We ran HSE06 on r2SCAN geometries on an O atom (bonded to 1 In, 2 Ga and 1 Zn at 1.86 to 2.27 Å) in amorphous InGaZnO4 (defect-free, quenched sample 6) (remark: such values missed their lab check; a learned potential made the glass) and found that its quadrupole coupling C_Q of ¹⁷O is -2.49 MHz.